DFT results

- TiFe2NiSi3 [C2/m]: DFT-r2SCAN total magnetic moment per atom 0.0 μB per atom
- BaCoOS [Cmcm]: DFT-r2SCAN density ρ 5.29 g/cm3, energy relative to the most stable decomposition products 15 meV atom⁻¹, energy of cohesion 4.95 eV/atom
- lanthanum yttrium oxide (LaYO₃) [P2₁/m]: DFT-r2SCAN total magnetic moment per atom 0.0 μB per atom
- Ra5Ni5F29 [P1]: r2SCAN+U formation energy from the elements -2.7 eV/atom
- La₂UO₆ [P-3m1]: DFT-r2SCAN total magnetic moment per atom 0.0 μB per atom
- FeS₂O₆F₂ [P-1]: PBEsol+U+V d-state share of the valence band edge calculated with PBEsol+U+V 14 %, mean Hubbard parameter U from linear-response calculations 8.11 eV, average intersite interaction V with the ligands from linear-response theory 1.32 eV
- FeVMoO7 [Cc]: DFT-PBE calculated electronic band gap 1.5 eV
- CsRbSe [Pnma]: r2SCAN+rVV10 cell volume per atom 40 A^3/atom